| formula | space group | case | method | result |
|---|---|---|---|---|
| TiMoCu2 | Pmn21 | (100) surface, 4.4 Å film | DFT (PBE) | mean distance to the nearest neighbour 2.442 Å; distance between the film's outermost nuclei 2.726 Å; shortest distance between two atoms 2.352 Å |
| β-hafnium nitride bromide | - | - | r2SCAN+rVV10 | calculated band gap 2.1 eV |
| WMo2S6 | Cm | sheet, 1 layer | PBE+D3(BJ) | formation energy -0.9 eV/atom |
| (001)-oriented alpha-tungsten disilicide surface | - | 3.9 Å thick | DFT (PBEsol) | surface energy 2.7 J/m2 |